Simulation summary

We ran PET-MAD-S 1.6 (machine-learned potential) on Mg2Cd4S3Se3 in P3m1, no. 156 (under biaxial strain of +2% in the (0001) plane) and found that its strain-induced change in total energy is 5.534 meV atom⁻¹ and its average of the two in-plane principal stresses (tension taken as positive) is 1.662 GPa. We ran vdW-DF-C09 on KRb3Cl4F4 in Amm2, no. 38 (+5.4% shear, axes [001] and [100]) and found that its strain-induced change in total energy is 1.020 meV atom⁻¹ and its τ_shear is 0.254 GPa.